{"formula": "low-density non-crystalline InGaZnO4 (mass density 5.24 g/cm³)", "case": "O atom (bonded to 2 In and 1 Ga; 2.68 Å from the defect) at an O vacancy (charge 0; the missing O was bonded to 2 In and 1 Ga; nearest metals In at 2.4 Å, In at 2.5 Å, Ga at 3.1 Å, Ga at 3.4 Å and In at 3.5 Å)", "xc": "r2SCAN meta-GGA", "remark": "such values missed their lab check; a learned potential made the glass", "¹⁷O quadrupolar coupling constant C_Q [MHz]": 3.89, "EFG tensor asymmetry": 0.72}